DFT results

## O6 Sn1 W1 Zn1 (P-31c, #163)
DFT (PBEsol) results
elastic stiffness constant C44: 96.97 GPa
ν_VRH: 0.313
polycrystalline longitudinal sound velocity: 6.269 km/s
transverse elastic wave velocity in the polycrystal: 3.273 km/s
θ_D^el: 486.7 K

## Ge1 O6 W1 Zn1 (P-31c, #163)
DFT (PBEsol) results
elastic stiffness constant C44: 121.6 GPa
highest Γ-point phonon frequency of the simulation cell: 850.4 cm^-1
ν_VRH: 0.298
polycrystalline longitudinal sound velocity: 6.809 km/s
transverse elastic wave velocity in the polycrystal: 3.652 km/s
θ_D^el: 560.8 K

## Ca4Ir (I41/amd)
PET-MAD-S 1.6 (machine-learned potential) results
elastic stiffness constant C44: 17.38 GPa
ν_VRH: 0.259
polycrystalline longitudinal sound velocity: 3.913 km/s
transverse elastic wave velocity in the polycrystal: 2.232 km/s
θ_D^el: 228.9 K

## Ag2 Co3 Cu2 (R3m, #160)
EAM (force field) results
elastic stiffness constant C44: 33.64 GPa
ν_VRH: 0.366
polycrystalline longitudinal sound velocity: 4.531 km/s
transverse elastic wave velocity in the polycrystal: 2.083 km/s
θ_D^el: 294.5 K

## Au3 K1 Na2 P2 (R-3m, #166)
SevenNet-0+D3(BJ) (machine-learned potential) results
elastic stiffness constant C44: 12.37 GPa
ν_VRH: 0.359
polycrystalline longitudinal sound velocity: 2.718 km/s
transverse elastic wave velocity in the polycrystal: 1.274 km/s
θ_D^el: 151.5 K

## Ti5Ru4Rh (P4/mmm)
PET-OMAD-S (machine-learned potential) results
elastic stiffness constant C44: 82.21 GPa
ν_VRH: 0.304
polycrystalline longitudinal sound velocity: 6.099 km/s
transverse elastic wave velocity in the polycrystal: 3.239 km/s
θ_D^el: 445.2 K

## Mo5 Ta4 (I4/mmm, #139)
PET-MAD-S 1.6 (machine-learned potential) results
elastic stiffness constant C44: 75.08 GPa
ν_VRH: 0.300
polycrystalline longitudinal sound velocity: 4.549 km/s
transverse elastic wave velocity in the polycrystal: 2.431 km/s
θ_D^el: 316.4 K

## F6 In1 V1 Zn1 (P312, #149)
PET-OMat-S (machine-learned potential) results
elastic stiffness constant C44: 10.33 GPa
ν_VRH: 0.336
polycrystalline longitudinal sound velocity: 3.633 km/s
transverse elastic wave velocity in the polycrystal: 1.805 km/s
θ_D^el: 233.8 K

## Al2 Mo1 N4 W1 (P3m1, #156)
DFT (PBEsol) results
elastic stiffness constant C44: 74.90 GPa
ν_VRH: 0.320
polycrystalline longitudinal sound velocity: 7.208 km/s
transverse elastic wave velocity in the polycrystal: 3.712 km/s
θ_D^el: 555.5 K

## Co2 Ni1 Pt3 (P4/mmm, #123)
SevenNet-l3i5 (machine-learned potential) results
elastic stiffness constant C44: 114.4 GPa
ν_VRH: 0.323

## C7 Si4 Ti3 (R3m, #160)
PET-OMat-S+D3(BJ) (machine-learned potential) results
elastic stiffness constant C44: 25.72 GPa
ν_VRH: 0.336

## Hf1 Pt2 (I4/mmm, #139)
PET-OMAD-S (machine-learned potential) results
elastic stiffness constant C44: 72.37 GPa
ν_VRH: 0.370

## MgSc2N (P63/mmc)
PET-OMat-S (machine-learned potential) results
elastic stiffness constant C44: 18.01 GPa
ν_VRH: 0.291
polycrystalline longitudinal sound velocity: 6.399 km/s
transverse elastic wave velocity in the polycrystal: 3.471 km/s
θ_D^el: 440.8 K

## Al4 Cu5 Ni1 (P3m1, #156)
PET-OMat-S (machine-learned potential) results
elastic stiffness constant C44: 17.22 GPa
ν_VRH: 0.376

## Ge7 V10 (P-31m, #162)
MACE-MPA-0 (machine-learned potential) results
elastic stiffness constant C44: 68.34 GPa
ν_VRH: 0.286

## Al1 Si1 Sr1 Zn2 (I4mm, #107)
PET-MAD-S 1.6 (machine-learned potential) results
elastic stiffness constant C44: 49.12 GPa
ν_VRH: 0.224
polycrystalline longitudinal sound velocity: 5.059 km/s
transverse elastic wave velocity in the polycrystal: 3.018 km/s
θ_D^el: 368.9 K

## Ca1 Ir1 Ta1 (P4/nmm, #129)
PET-MAD-S 1.6 (machine-learned potential) results
elastic stiffness constant C44: 23.20 GPa
ν_VRH: 0.318
polycrystalline longitudinal sound velocity: 3.638 km/s
transverse elastic wave velocity in the polycrystal: 1.878 km/s
θ_D^el: 218.2 K

## Pd8 Te1 (I4/mmm, #139)
PET-MAD-S 1.6 (machine-learned potential) results
elastic stiffness constant C44: 44.18 GPa
ν_VRH: 0.410
polycrystalline longitudinal sound velocity: 4.129 km/s
transverse elastic wave velocity in the polycrystal: 1.615 km/s
θ_D^el: 218.5 K

## Co1 Cr8 (I4/mmm, #139)
MEAM (force field) results
elastic stiffness constant C44: 107.0 GPa
highest Γ-point phonon frequency of the simulation cell: 299.4 cm^-1
ν_VRH: 0.266
polycrystalline longitudinal sound velocity: 6.610 km/s
transverse elastic wave velocity in the polycrystal: 3.731 km/s
θ_D^el: 543.5 K

## Cd1 Hg1 Mg2 Se4 (P3m1, #156)
MACE-MPA-0 (machine-learned potential) results
elastic stiffness constant C44: 13.46 GPa
ν_VRH: 0.342
polycrystalline longitudinal sound velocity: 3.540 km/s
transverse elastic wave velocity in the polycrystal: 1.736 km/s
θ_D^el: 189.2 K

## Ba1 La1 P1 Se1 (R3m, #160)
MACE-MPA-0 (machine-learned potential) results
elastic stiffness constant C44: 36.39 GPa
ν_VRH: 0.257
polycrystalline longitudinal sound velocity: 4.364 km/s
transverse elastic wave velocity in the polycrystal: 2.497 km/s
θ_D^el: 259.4 K

## Y2Pt4InAl (P-3m1)
PET-MAD-S 1.6 (machine-learned potential) results
elastic stiffness constant C44: 53.92 GPa
ν_VRH: 0.332
polycrystalline longitudinal sound velocity: 3.967 km/s
transverse elastic wave velocity in the polycrystal: 1.988 km/s
θ_D^el: 246.6 K

## Al1 Co1 Cu1 Ta1 (P4mm, #99)
MACE-MPA-0 (machine-learned potential) results
elastic stiffness constant C44: 98.25 GPa
ν_VRH: 0.308
polycrystalline longitudinal sound velocity: 5.291 km/s
transverse elastic wave velocity in the polycrystal: 2.785 km/s
θ_D^el: 390.3 K

## Ti6CoGa2 (P-62m)
PET-OMat-S (machine-learned potential) results
elastic stiffness constant C44: 66.28 GPa
ν_VRH: 0.285

## Cu1 La1 Rh1 Y1 (F-43m, #216)
DFT (PBEsol) results
elastic stiffness constant C44: 19.50 GPa
ν_VRH: 0.376
polycrystalline longitudinal sound velocity: 3.909 km/s
transverse elastic wave velocity in the polycrystal: 1.744 km/s
θ_D^el: 211.7 K

## Au5 Cu1 Mg4 (P4/mmm, #123)
PET-OMat-S (machine-learned potential) results
elastic stiffness constant C44: 49.03 GPa
ν_VRH: 0.345

## Au3 Ba2 Ge1 Zn4 (P-4m2, #115)
PET-OMAD-S (machine-learned potential) results
elastic stiffness constant C44: 21.28 GPa
ν_VRH: 0.382

## Al1 N6 Sc4 Y1 (P3m1, #156)
PET-MAD-S 1.6 (machine-learned potential) results
elastic stiffness constant C44: 149.4 GPa
ν_VRH: 0.196

## As3 Mg1 Rh6 Si1 (P-6m2, #187)
PET-OMAD-S (machine-learned potential) results
elastic stiffness constant C44: 56.31 GPa
ν_VRH: 0.353

## CdPbO3 (R-3)
MACE-MPA-0 (machine-learned potential) results
elastic stiffness constant C44: 30.05 GPa
ν_VRH: 0.350
polycrystalline longitudinal sound velocity: 4.449 km/s
transverse elastic wave velocity in the polycrystal: 2.137 km/s
θ_D^el: 293.1 K

## Ba2Rh (P-3m1)
PET-MAD-S 1.6 (machine-learned potential) results
elastic stiffness constant C44: 6.24 GPa
ν_VRH: 0.249
polycrystalline longitudinal sound velocity: 2.050 km/s
transverse elastic wave velocity in the polycrystal: 1.185 km/s
θ_D^el: 114.0 K

## Bi2 Ca2 Cs1 Rb1 (P4mm, #99)
DFT (PBEsol) results
elastic stiffness constant C44: 5.49 GPa
ν_VRH: 0.283
polycrystalline longitudinal sound velocity: 2.486 km/s
transverse elastic wave velocity in the polycrystal: 1.367 km/s
θ_D^el: 129.7 K